DFT results

1. α-Al2O3 [R-3c], interstitial Ir, charge -2, spin 1/2, about C1 symmetry, nucleus: Al with 6 O at 1.84 to 1.99 Å, 4.37 Å from the atom with the most spin: DD-PBE0 on HSE06 geometries (remark: a lower, rearranged state exists) ²⁷Al quadrupolar coupling constant -4.83 MHz, Voronoi spin population of the atom 0.011 electrons
2. SiHI2 adsorbed on the mixed nickel/silicon-terminated (111) face of NiSi already carrying 7.8 nickel adatoms per square nanometer, cell cross-section 1.16 nm^2: rev-vdW-DF2 (remark: this method missed its lab check on clean surfaces; an adsorbate has partly split; an adsorbed state may be short-lived) formation energy relative to HI(g), SiH4(g) and H2(g) -4.21 eV
3. amorphous oxide with a metal composition of In:Ga:Zn = 4:1:1, 48 In atoms, pristine, quenched model 7: LAK on r²SCAN geometries (remark: such values missed their lab check, which had only other elements; a learned potential made the glass) all-site mean magnitude of C_Q (e²qQ/h) for ¹¹⁵In 182 MHz, mean absolute value of C_Q (e²qQ/h) for ¹¹⁵In in the 6 InO4 polyhedra 204 MHz, mean absolute value of C_Q (e²qQ/h) for ¹¹⁵In in the 15 InO5 polyhedra 184 MHz, mean absolute value of C_Q (e²qQ/h) for ¹¹⁵In in the 26 InO6 polyhedra 175 MHz
4. amorphous In-Ga-Zn oxide (In:Ga:Zn = 3:1:1), O atom (bonded to 3 In and 1 Zn; 2.70 Å from the defect) at an O vacancy holding one H (charge -1; as H on metal; the missing O was bonded to 4 In; nearest metals In at 2.1 Å, In at 2.1 Å, In at 2.5 Å, In at 2.6 Å and In at 2.8 Å): HSE06 on r²SCAN geometries (remark: such values missed their lab check; a learned potential made the glass; it may ionize in a larger cell; metals trap two of the electrons, and in HSE06 such forms are almost never as stable as charge +1) nuclear quadrupole coupling constant C_Q of ¹⁷O 2.47 MHz
5. amorphous SiOCN (hydrogen content 11 at.%, cell composition Si40O40N18C10H14), reaction Si-O + HCl → Si-Cl + H-O of one molecule with one Si-O bond, local environment of one bond selected as typical: 1.62 Å long, 3 O and 1 N on the attacked Si, 2 Si on the outgoing O, whose other bond lies at 120° to it, in the pre-reaction complex: r²SCAN+rVV10 (remark: the glass is a bond-switching model) partial charge of the attacked silicon from Bader analysis 3.21 e, leaving O Bader charge -1.64 e, Bader charge q of the Cl from the incoming molecule -0.39 e, Bader charge on the transferred H atom 0.38 e
6. La2O3(0001) (hexagonal phase, clean surface), C atom (in CHO2; bonded to H and 2 O) of reacted HCOOH (split into CHO2 (on La) and H (on O)), θ = 0.83 nm⁻²: r²SCAN ΔSCF on r²SCAN+rVV10 geometries (remark: not checked against measurements; other products may be lower; a little less sure, as it converged slowly) EB(C 1s) − EB(C 1s of gaseous HCOOH, site bonded to H and 2 O) -2.69 eV, final-state (screening) contribution to the C 1s binding-energy shift relative to C bonded to H and 2 O in gaseous HCOOH -1.99 eV
7. Co (cobalt) [#225], Mn_Co + H_i defect complex, 3.05 Å pair in a 108-site cell, 3 host atoms common to both first shells, H–Co coordination number 6: RPBE on rescaled r²SCAN geometries (remark: not checked against measurements) binding energy Eb (positive values indicate an attractive interaction) 0.012 eV
8. beta-gallium(III) oxide, In on the Ga site paired with S on the O site, charge +1, spin 1/2, on the O site with 3 Ga at a mean 1.91 Å and the Ga site with 6 O at a mean 2.00 Å, about C1 symmetry, nucleus: Ga with 5 O at 1.93 to 2.08 Å and 1 S at 2.34 Å, 2.34 Å from the atom with the most spin: HSE06 (remark: this charge is never the stable one) CQ(⁶⁹Ga) -8.11 MHz, nuclear quadrupole coupling asymmetry η 0.52, Voronoi spin population of the atom 0.000 electrons, l = 0 projected spin population in the atom's PAW sphere -0.002 electrons, p-orbital spin population in the atom's PAW sphere -0.003 electrons